{"compound": "InIrGd", "space_group": "P31m, trigonal", "system": "Pt_Ir center (next to 6 Gd and 3 In), on 1 of 9 sublattice sites", "method": "HSE", "density of states within about 0.4 eV of the Fermi level [states/eV per atom]": 0.529, "spin polarisation near the Fermi level [%]": 11.02, "net spin moment of the cell [μB]": 64.77, "largest spin moment on one atom [μB]": 7.132}
{"compound": "GaPd2RhSc4", "space_group": "R-3m, rhombohedral", "method": "HSE", "density of states within about 0.4 eV of the Fermi level [states/eV per atom]": 0.423}
{"compound": "NbHf4S10", "space_group": "C2/m, monoclinic", "system": "P_S center (site 3 of 5), on 1 of 30 sublattice sites", "method": "LDA", "remark": "doubtful: the cells may differ in a second way, such as a distortion that only some of them made, so their differences needn't come from the stated change", "density of states within about 0.4 eV of the Fermi level [states/eV per atom]": 0.183}
{"compound": "Ga2CaBaSi2", "space_group": "P63/mmc, hexagonal", "system": "Vac_Ba^{0} center, cell size N_atoms = 36", "method": "r²SCAN", "density of states within about 0.4 eV of the Fermi level [states/eV per atom]": 0.325}